Relaxed structures from a DFT study of a free-standing (110) film of 6 cation layers cut from tetragonal (P42/nmc) ZrO2; indexed on a 3.6 × 3.6 × 5.2 Å cell, with 1 HCl taken up on each face per 26 Å² cell

They can include metastable forms, forms that only their symmetry keeps from distorting, and reference structures, such as a clean host or a free molecule. Many lattices were held, and may come from another functional. Learned potentials proposed many of the starting structures, and made any amorphous part.

A film (2 Cl, 2 H, 24 O and 12 Zr atoms), relaxed in r2SCAN+rVV10:
40
Lattice="5.0837 0 0 0 5.2038 0 0 0 30.5" pbc="T T F"
H 2.036 3.355 7.021
Cl 4.164 4.53 7.151
O 1.118 1.241 7.917
O 1.716 3.659 7.872
Zr 2.394 0.17 8.886
Zr 0.257 2.725 8.996
O 3.873 1.348 9.861
O 3.846 3.932 10.117
O 1.271 4.209 10.215
O 1.302 1.607 10.416
Zr 4.966 0.157 11.362
Zr 2.707 2.792 11.392
O 3.78 1.532 12.578
O 3.897 4.15 12.69
O 1.424 3.414 12.819
O 1.109 0.767 12.874
Zr 0.049 2.439 13.986
Zr 2.502 5.032 14.023
O 3.801 3.467 15.235
O 3.838 0.892 15.253
O 1.3 1.403 15.26
O 1.271 3.97 15.304
Zr 0.028 5.059 16.52
Zr 2.531 2.444 16.556
O 1.391 0.836 17.673
O 1.262 3.484 17.842
O 3.794 4.053 17.786
O 3.839 1.425 17.919
Zr 4.979 2.627 19.099
Zr 2.59 5.153 19.123
O 1.192 1.416 20.137
O 3.771 3.683 20.346
O 1.282 4.04 20.361
O 3.691 1.088 20.659
Zr 2.279 2.511 21.541
Zr 0.114 5.174 21.653
O 1.396 1.03 22.625
O 0.774 3.43 22.638
Cl 3.409 4.28 23.36
H 0.452 3.101 23.479

A film (2 Cl, 2 H, 24 O and 12 Zr atoms), relaxed in r2SCAN+rVV10:
40
Lattice="5.0837 0 0 0 5.2038 0 0 0 30.9" pbc="T T F"
Cl 1.254 1.982 7.031
H 4.13 3.499 7.023
O 3.939 3.315 7.947
O 3.623 0.621 8.1
Zr 4.891 1.755 8.995
Zr 2.807 4.454 9.241
O 1.254 0.507 9.99
O 1.317 3.128 10.061
O 3.82 3.013 10.467
O 3.853 0.41 10.642
Zr 2.343 1.761 11.436
Zr 0.219 4.324 11.467
O 0.758 2.524 12.486
O 1.786 5.146 12.46
O 3.291 1.859 13.264
O 4.326 4.442 13.281
Zr 2.736 0.036 14.285
Zr 4.88 2.634 14.298
O 1.232 1.349 15.202
O 1.308 3.951 15.186
O 3.846 1.26 15.699
O 3.769 3.863 15.716
Zr 2.341 2.573 16.617
Zr 0.198 5.179 16.603
O 1.786 0.749 17.638
O 0.752 3.371 17.62
O 4.319 0.083 18.416
O 3.292 2.664 18.442
Zr 4.859 3.485 19.435
Zr 2.734 0.845 19.465
O 1.225 2.196 20.259
O 1.257 4.797 20.435
O 3.759 4.68 20.84
O 3.824 2.098 20.912
Zr 2.27 3.354 21.661
Zr 0.186 0.849 21.906
O 1.458 1.978 22.8
O 1.132 4.488 22.954
Cl 3.822 0.618 23.87
H 0.939 4.302 23.877
